DFT results

compound	space group	case	method	remark	result
trigonal F6GaNb	P312, trigonal	-0.8% biaxial strain parallel to (0001)	DFT (r2SCAN)	doubtful: it relaxed to a cell whose proportions differ from the given one's by over 8%	lowest zone-centre optic mode frequency (negative when imaginary) -56.99 cm⁻¹; ⟨ε_∞⟩ 2.555; long-wavelength index of refraction (isotropic average) 1.598; Δn (n_e − n_o) 0.071
tetragonal Si2Sn	I-4m2, tetragonal	in the unit cell of GeSi2	DFT-LDA	-	DOS within ~0.2 eV of E_F 0.043 states/eV per atom
InGaN2	R-3m	at 1.5 GPa	DFT (PBEsol)	without LO-TO splitting	highest optical phonon frequency at Γ 568 cm⁻¹
M-type LuTaO4	C2/c	-1.5% uniaxial strain along [001], other dimensions held	hybrid DFT (HSE06)	-	calculated band-gap energy 5.75 eV
Sn5GeSi4C2	Cm	+2% biaxial strain in the (001) plane, other dimensions held	DFT (r2SCAN)	without LO-TO splitting	highest optical phonon frequency at Γ 755 cm⁻¹
Zr3STe5	P3m1	-	r²SCAN+rVV10	-	lowest zone-centre optic mode frequency (negative when imaginary) 19.97 cm⁻¹
Mn6MoW2	Fmmm	-	DFT (r2SCAN)	doubtful: the cell and its end members may not have kept one structure	ΔH_mix relative to Mn2Mo (I4/mmm) and Mn2W (I4/mmm) 1.496 meV/atom
orthorhombic SSeTi3	Cmcm, orthorhombic	-	DFT (r2SCAN)	doubtful	DOS within ~0.2 eV of E_F 0.435 states/eV per atom